CaLaAgSe2S (space group No. 63)
functional: r2SCAN+rVV10
electron occupation of the 4d subshell per silver atom: 9.8
band center ε_4d − E_VBM of occupied Ag states: -4.00 eV
electron occupation of the 5d subshell per lanthanum atom: 1.9
electron occupation of the 4f subshell per lanthanum atom: 0.2
band center ε_4f − E_VBM of occupied La states: -1.31 eV
electron occupation of the 4p subshell per selenium atom: 4.9

K2NaInBr4 (space group P2/m)
functional: r2SCAN+rVV10
electron occupation of the 3p subshell per potassium atom: 6.0
band center ε_3p − E_VBM of occupied K states: -13.17 eV
electron occupation of the 5s subshell per indium atom: 1.9
band center ε_5s − E_VBM of occupied In states: -2.28 eV
electron occupation of the 5p subshell per indium atom: 0.9
electron occupation of the 4p subshell per bromine atom: 5.6